r²SCAN gives substitutional Te on the As site in chalcopyrite cadmium tin arsenide (1 in every 20 substituted) (remark: doubtful) a ΔE_sub of 0.18 eV. HSE06 predicts that substitutional Pt on the Ni site (site 1 of 2) in Ni3Al2 (space group Fdd2) (1 in every 18 substituted) (remark: doubtful: it includes the strain energy of another functional's geometry) has a ΔE_sub of -0.82 eV.